Simulation summary

Formula, Space group, Method, Remark, Result, measured
CePO4, I41/a, r2SCAN+U, the magnetic order is undecided, largest atom-resolved magnetic moment 0.96 μB; magnetization 0.16 T; ferromagnetic stabilization energy relative to the lowest competing magnetic order 0.0 meV per magnetic atom, -
TaCo2IrH, P4/mmm, r²SCAN, -, ρ_calc 15.24 g/cc; formation energy ΔEcp relative to the most competing phases 67 meV per atom; energy of cohesion 5.59 eV/atom; density of states at the Fermi level 0.22 per eV per atom, -
BaTiTeO6, P312, PBE, -, net spin moment 0.0 Bohr magnetons per atom, -
TiTcS2Br2, Imm2, r2SCAN+rVV10, -, mean atomic volume 21 A^3/atom, -
rock-salt NaF, Fm-3m, PBE, -, ΔHf -2.7 eV/atom, formation enthalpy -575.6 kJ/mol (298 K)
La4Ti3O12, R-3, PBE, -, net spin moment 0.0 Bohr magnetons per atom, -
CaY3H6, R-3m, PBE, -, net spin moment 0.0 Bohr magnetons per atom, -
Li3ScO3, Pm-3m, G₀W₀@r2SCAN, -, minimum direct gap from r²SCAN-based G₀W₀ 4.10 eV; difference between the direct and fundamental band gaps (G0W0 from r2SCAN) 0.00 eV, -